wurtzite-structure Al0.75Sc0.25N with 12.5% cation-site occupancy by titanium and 4.17% charge-compensating metal-site vacancies (zero stress, one Al28Sc12Ti6N48 SQS supercell, coherent switching path through the planar layered-hexagonal structure) was studied in GGA-PBEsol (remark: not checked against measurements), where its energy barrier to polarisation reversal, ΔE_b equals 27.0 meV per formula unit, its E_reversed − E_initial (dopants fixed in place) equals 14.7 meV per formula unit and its P_s = ΔP/2 along the c axis equals 84.3 μC cm⁻². the aminated (001) surface of monoclinic HfO2, bearing bridging NH2 and OH at 3.8 and 3.8 nm⁻², respectively, after adsorbing 3.8 HF per nm² (periodic surface cell, 1.05 nm² in area) was studied in r2SCAN+rVV10 (remark: a rebuilt layer, which a real surface needn't reach; from a provisional projection; the starting surface has a lower form), where its mean ICOHP for F-Hf pairs where the added F binds to 2 Hf equals -3.47 eV and its ICOBI-derived mean bond order of F–Hf bonds formed by added F having 2 Hf in the first coordination shell equals 0.35. monoclinic β-Ga2O3 (C2/m) with 2.5% of the Ga atoms replaced by Ti (9.5×10²⁰ cm⁻³) (neutral dopants periodically arranged on sites with 6-fold oxygen coordination, undoped lattice constants from r2SCAN, SOC omitted) was studied in r²SCAN (remark: the same calculation in HSE06 missed its lab check; dopant states pin the Fermi level, so the carrier count is an estimate), where its Moss–Burstein shift from rigid-band filling of the pure host to the same electron concentration equals 0.339 eV, its optical mass for the same number of electrons added to the frozen bands of the undoped host equals 0.308 m₀ and its unscreened plasma frequency ħω_p (rigid-band model of the undoped host, same electron density) equals 0.772 eV. Within transition-state theory with Eckart tunneling on ωB97M-V//ωB97X-D3(BJ), the gas-phase silylation reaction SiH2Cl2 + SiHCl3 → SiH2ClSiCl3 + HCl (remark: not checked against measurements) is found to have a base-10 logarithm of the high-pressure-limit probability of reaction per collision at 100 °C of -41.8, a base-10 logarithm of the high-pressure-limit probability of reaction per collision at 200 °C of -34.1, a base-10 logarithm of the high-pressure-limit probability of reaction per collision at 300 °C of -29.0 and a base-10 logarithm of the high-pressure-limit probability of reaction per collision at 400 °C of -25.4. the HF2⁻-induced splitting of the Si–N bond of the water-solvated silicon nitride cluster Si(NH2)2(OH)-NHSiH3 (explicit solvation by 3 further H2O, 1 mol dm⁻³ etchant, by an associative mechanism) was studied in PBE0-D3(BJ)/SMD//B3LYP-D4 (remark: this method missed its lab check; the change with temperature is unreliable; probably overstates the barrier, as another protonated group would leave first; ωB97M-V's Si-N barriers are far below those from measured etch rates), where its decadic logarithm of the Eyring–Polanyi rate per bond in s⁻¹ at 80 °C with etchant at 1 mol dm⁻³ equals 1.7. A C atom (bonded to 3 H and In, and to Mo of the surface) of intact adsorbed InMe3 on bare Mo(110) (coverage 0.89 per nm²) was studied in r2SCAN ΔSCF on r2SCAN+rVV10 geometries (remark: not checked against measurements; partly dissociated, with a bond stretched by over 18%; at best metastable, as a reacted form is lower), where its chemical shift ΔE_b of the C 1s core level, vacuum-referenced by adding the adsorbate-free surface's work function, relative to C bound to 3 H and In in an isolated In(CH3)3 molecule equals -1.57 eV, its initial-state part of the C 1s shift (relative to C bonded to 3 H and In in gaseous InMe3, after adding the adsorbate-free surface's work function) equals 1.35 eV and its final-state (screening) part of the C 1s shift (relative to C bonded to 3 H and In in gaseous InMe3, after adding the adsorbate-free surface's work function) equals -2.92 eV. the gas-phase dissociative ionization e⁻ + InCl2(NHtBu) → InCl(NHtBu)⁺ + Cl + 2 e⁻ was studied in r2SCAN-D4//ωB97X-D3(BJ) (remark: not checked against measurements), where its thermodynamic threshold (T = 0 K) equals 10.77 eV. Within LAK on r2SCAN geometries, an O atom (neighbours Ga at 1.94 Å (which has 4 O), Zn at 1.99 Å (4 O), Zn at 2.00 Å (4 O), Zn at 2.10 Å (4 O); 2.54 Å from the defect) at interstitial H (charge 0; as H on metal; nearest metals Ga at 1.8 Å, Zn at 2.6 Å, Zn at 2.7 Å, Ga at 2.7 Å and In at 3.1 Å) in non-crystalline In–Ga–Zn oxide with [In]:[Ga]:[Zn] = 5:1:6 (remark: a learned potential made the glass; this form is never the stable one in HSE06) is found to have a local s spin magnetization inside the PAW sphere of 0.004 electrons and a p-projected spin density integrated over the atomic PAW sphere of 0.060 electrons. electron-impact ion-pair formation from gas-phase VO2F giving VOF⁺ and O⁻ was studied in r2SCAN-D4//ωB97X-D3(BJ) (remark: not checked against measurements), where its thermodynamic threshold (T = 0 K) equals 13.13 eV. MoO2Cl2 on Ru(0001) bearing a (2×2) quarter layer of O at hcp sites (molecularly adsorbed at 0.99 per nm²) was studied in r2SCAN+rVV10 (remark: not checked against measurements; at best metastable, as a reacted form is lower in r2SCAN+rVV10), where its adsorption energy (negative if bound) equals -2.51 eV. An O atom (bonded to 2 In, 1 Ga and 1 Zn; 2.92 Å from the defect) at an O vacancy holding one H (charge -1; as H on metal; the missing O was bonded to 1 In, 1 Ga and 1 Zn; nearest metals Zn at 2.0 Å, In at 2.1 Å, Ga at 2.2 Å, Ga at 2.6 Å and Ga at 2.9 Å) in InGaZnO4 (amorphous) was studied in r²SCAN (remark: such values missed their lab check; a learned potential made the glass; it may ionize in a larger cell; metals trap two of the electrons, and in HSE06 such forms are almost never as stable as charge +1), where its nuclear quadrupole coupling constant C_Q of ¹⁷O equals -1.58 MHz and its EFG tensor asymmetry equals 0.40. hydrogen interstitial close to the amorphous HfO2/amorphous InGaZnO4 interface (depth of 5.6 Å in amorphous HfO2 from interface 2, 1 O neighbor(s) in charge state +1, 2 Hf neighbor(s) in charge state -1) was studied in TASK (remark: one site in one model; one charge is only metastable; the same calculation in HSE06 missed its lab check), where its (+1/-1) charge transition level above the VBM of amorphous InGaZnO4 equals 3.07 eV. YRhGe [Pnma] (r2SCAN structure, axes b < a < c) was studied in r2SCAN with spin–orbit coupling, where its Fermi velocity averaged over the Fermi surface equals 4.19 ×10⁵ m/s. Within PBE0-D3(BJ)//ωB97X-D3(BJ), dissociative ionization of gas-phase YBr2(NH2) by electron impact to give YBr(NH2)⁺ + Br + 2e⁻ (remark: not checked against measurements) is found to have a thermodynamic threshold (T = 0 K) of 10.68 eV. an interstitial Rh impurity in hydrogenated silicon carbonitride dielectric (amorphous SiCN:H, [H] = 39 at.%) (averaged over the lowest-energy site in each cell) was studied in r2SCAN+rVV10 on r2SCAN geometries (remark: not checked against measurements; the glass is a bond-switching model), where its charge-state transition level (+/0) referenced to the VBM equals 1.70 eV and its charge-state transition level (0/−) referenced to the VBM equals 1.87 eV. An O atom (bonded to 2 In and 2 Ga; to 2 In, 2 Ga and 1 Zn without the defect; 3.65 Å from the defect) at interstitial H (charge +1; as a hydroxyl; nearest metals Zn at 2.4 Å, Zn at 2.5 Å, Ga at 2.6 Å, In at 2.7 Å and In at 2.8 Å) in non-crystalline In–Ga–Zn oxide with [In]:[Ga]:[Zn] = 4:2:3 was studied in LAK on r2SCAN geometries (remark: such values missed their lab check; a learned potential made the glass), where its nuclear quadrupole coupling constant C_Q of ¹⁷O equals -2.33 MHz. the gas-phase reaction BiMe2(SMe) → BiMe2 + SMe was studied in CCSD(T)//PBE0-D3(BJ) (remark: not checked against measurements), where its bond dissociation enthalpy (BDE) at 298 K equals 222.8 kJ/mol. Within DD-r2SCAN, Ni incorporated on the In sublattice in bixbyite indium(III) oxide (In site in a shell of 6 O, mean radius 2.18 Å, charge states 0 and -1 with net moments of 1 μB and 2 μB respectively) is found to have a configuration coordinate displacement ΔQ for the 0/-1 transition of 2.28 amu^½ Å and a largest atomic displacement between the 0 and -1 charge states of 0.20 Å. Within HSE06, a Co interstitial defect in corundum (aluminum oxide) (M_tot = 1 μ_B at q = 0, M_tot = 0 μ_B at q = -1) (remark: one charge is never the lowest (negative U)) is found to have a configuration coordinate displacement ΔQ for the 0/-1 transition of 6.34 amu^½ Å and a largest atomic displacement between the 0 and -1 charge states of 0.64 Å. Within PBE0-D3(BJ), gaseous Hf(tBu)(NMe2)3 is found to have a r(Hf-C) between the central atom and the ligand of 2.266 Å, a r(Hf-N) between the central atom and the ligand of 2.026 Å, an IAO atomic charge at the Hf center of 1.35 e and a q(Hf) of the central atom from Bader analysis of 2.37 e. Within rev-vdW-DF2, the hydrogenation of hfac* by CH3CH2OH* to hfacH* and CH3CH2O* on Rh(111) (Hhfac: hexafluoroacetylacetone (enol), hfac: hexafluoroacetylacetonate) (remark: this method missed its lab check; a lower minimum lies just before the saddle) is found to have an energy barrier measured from the isolated adsorbed reactants of 0.08 eV. Within ωB97M-V//ωB97X-D3(BJ), the gas-phase dissociation MoF4Cl2⁺ → MoF4Cl⁺ + Cl (remark: not checked against measurements) is found to have a ΔE_diss(0 K) of 0.53 eV. The reaction GeH4(g) + H* → GeH3* + H2(g) (exchange with a surface group; the molecule's Ge atom gives one of its own H atoms to the leaving group, and takes the surface's) at a surface Ge atom next to Si on H-covered Si(001)-2×1 (2.36 nm² cell) was studied in r2SCAN+rVV10, where its d_Ge-Ge (new bond, final state) equals 2.41 Å and its Ge-H bond length of the newly formed bond in the product equals 1.53 Å. the gas-phase ion-pair formation e⁻ + ZnMe(hmds) → ZnMe⁺ + hmds⁻ + e⁻ (hmds: bis(trimethylsilyl)amido) was studied in PBE0-D3(BJ)//ωB97X-D3(BJ) (remark: not checked against measurements), where its thermodynamic threshold (T = 0 K) equals 8.78 eV. the gas-phase silylation reaction TaI5 + SiH4 → Ta(SiH3)I4 + HI was studied in r2SCAN-D4//ωB97X-D3(BJ) (remark: not checked against measurements), where its enthalpy of reaction at 298 K equals 102.7 kJ/mol. delafossite CoPdO2 [R-3m] (r2SCAN structure) was studied in r2SCAN with spin–orbit coupling + Boltzmann transport with a constant mean free path (remark: not checked against measurements), where its three-axis average of the transverse orbital MR at a field-mean free path product of 100 T nm equals 0.17 %, its three-axis average of the transverse orbital MR at a field-mean free path product of 1000 T nm equals 13 %, its ordinary (orbital) longitudinal magnetoresistance averaged over three axes at a field–mean-free-path product of 100 T nm equals 0.012 % and its ordinary (orbital) longitudinal magnetoresistance averaged over three axes at a field–mean-free-path product of 1000 T nm equals 0.78 %. the reaction Ru(dmbd)(CO)3* → Ru(CO)3* + dmbd* on Al-terminated RuAl(100) (dmbd: 2,3-dimethylbutadiene) was studied in r2SCAN+rVV10//rev-vdW-DF2 (remark: this method puts whole depositions too far uphill), where its reaction energy at infinite separation of the adsorbed species equals -2.69 eV. An O atom (bonded to 2 Si at 1.63 Å with an angle of 130°; 5.0 Å from the defect's centre; 4.4 Å into the amorphous SiO2 from the interface at the Ga face (0001) of GaN) at an O vacancy (charge 0; 3.6 Å into the amorphous SiO2 from the interface at the Ga face (0001) of GaN) in a stack of SiO2/GaN (polar faces) was studied in r2SCAN ΔSCF on HSE06 geometries (remark: atoms' shifts narrowly missed their lab check; one small model of the interface), where its O 1s core-level shift with respect to the mean binding energy in the interior of a-SiO2 without the defect equals -0.22 eV. Si2Cl6* → 2 SiCl3* on the Si-terminated TiSi(210) surface (b < c < a) was studied in r2SCAN+rVV10//rev-vdW-DF2 (remark: not checked against measurements), where its reaction energy at infinite separation of the adsorbed species equals -2.06 eV. Within LDA, a two-quintuple-layer α-In2Se3 slab (tetrahedral sides away from the van der Waals gap) during interlayer slip from AbBcA-BaCcB to AbBcA-CbAaC (out-of-plane pressure of 0.5 GPa, stacking labeled bottom to top, anions in uppercase) (remark: not checked against measurements; a layer's own planes slip at some shifts, so it may keep its form only by symmetry) is found to have an a (fixed at the monolayer value) of 3.982 Å, a change in the electrostatic potential jump, upper minus lower vacuum of -94.3 mV, a 2D switchable OOP polarization (half the absolute change in dipole moment per area) of 0.417 pC/m and a theoretical shear strength for interlayer slip of 493 MPa. The reaction [C2H3O2]* + RuCp2 → C5H5* + [C2H3O2]Ru(C5H5) (RuCp2 = bis(cyclopentadienyl)ruthenium) at a full inhibitor layer of acetic acid (bound by AcOH + OH* → C2H3O2* + H2O; 3.4 per nm²), less one molecule per cell, on a-SiO2 with an OH site density of 4.1 sites/nm² (at a gas pressure of 10 Pa, in a 1.45 nm² simulation cell) was studied in transition-state theory on optB88-vdW//r2SCAN+rVV10 (remark: not checked against measurements; from a constrained structure, not a true saddle; one patch of a glass that a learned potential made; the slab has a lower form; with estimated vibrations), where its log10 of the net rate per site in s⁻¹ at 150 °C, ignoring competing reactions equals -24.8, its log10 of the net rate per site in s⁻¹ at 250 °C, ignoring competing reactions equals -20.3 and its log10 of the net rate per site in s⁻¹ at 350 °C, ignoring competing reactions equals -16.8. the gas-phase reaction TiI(NMe2)3 → Ti(NMe2)3 + I was studied in a collision-limit estimate on CCSD(T)//PBE0-D3(BJ) (remark: not checked against measurements), where its log₁₀ of the upper-bound high-pressure-limit rate coefficient in s⁻¹ at 200 °C equals -22.3, its log₁₀ of the upper-bound high-pressure-limit rate coefficient in s⁻¹ at 300 °C equals -15.5 and its log₁₀ of the upper-bound high-pressure-limit rate coefficient in s⁻¹ at 400 °C equals -10.6.